DFT results

At the HSE level, a Li$_{Mn}$ center in tetragonal MnCsAs (space group P4/nmm) (substituted fraction x = 1/8) (remark: doubtful: it includes the strain energy of another functional's geometry) shows a substitution energy of 0.12 eV.
According to vdW-DF-cx, a Bi$_{Sb}$ center (site 6 of 6) in triclinic Sb$_6$Se$_2$Te$_7$ (space group P1) (substituted fraction x = 1/12) (remark: doubtful: it includes the strain energy of another functional's geometry) has a substitution energy of -0.25 eV.
According to HSE, a Sn$_{Al}$ center in A15 AlV$_3$ (substituted fraction x = 1/8) has a substitution energy of -0.29 eV.
According to GGA-PBEsol, Sn substituting for Mn in MnAl (space group Pm-3m) (1 in 16) has a substitution energy of 2.27 eV.